## gas-phase dissociative ionization e⁻ + AsH2(OSiMe3) → AsH2⁺ + OSiMe3 + 2 e⁻
ωB97M-V//ωB97X-D3(BJ) results
remark: not checked against measurements
minimum energy thermochemically required for the reaction at 0 K: 12.71 eV

## gas-phase Os(OH)2⁺ production via e⁻ + Os(OH)3 → Os(OH)2⁺ + OH + 2e⁻
r²SCAN-D4//ωB97X-D3(BJ) results
remark: not checked against measurements; includes a large, rough spin-orbit shift; a ground state's spin is unsure
minimum energy thermochemically required for the reaction at 0 K: 11.62 eV